Calculated properties

crystal, case, method, remark, result
hexagonal lanthana, "F–vacancy defect pair (F(O)–v(O)), charge -2, spin 3/2, on the O site with 6 La at a mean 2.73 Å and the O site with 4 La at a mean 2.39 Å, about Cs symmetry, nucleus: La with 5 O at 2.35 to 3.02 Å and 1 F at 2.91 Å, with the most spin, mean of 2 alike", DD-PBE0 on HSE06 geometries, "hardly checked against measurements for such a metal; the ground state is unsure; the orbital term is left out, and may be large; the isotropic part lacks core polarization", isotropic hyperfine constant a_iso of ¹³⁹La 44.4 MHz; ¹³⁹La dipolar hyperfine term A_dip (A∥ = A_iso + 2A_dip) 2.77 MHz
the gas-phase ligand exchange Ta(CH3O)2(CH3)3 + Al(CH3)3 → Ta(CH3O)(CH3)4 + Al(CH3O)(CH3)2, -, ωB97X-D3(BJ), -, Ta–O interatomic distance for the bond that reacts in the first reactant 1.89 Å; BO_Mayer(Ta–O) of the reacting bond in reactant 1 1.12; net charge on the Ta atom in reactant 1 by Hirshfeld partitioning 0.74 e; d(Al–C) of the reacting bond in the second reactant 1.96 Å; MBO of the reacting Al–C bond in reactant 2 1.05; net atomic charge of Al in the second reactant from Hirshfeld analysis 0.59 e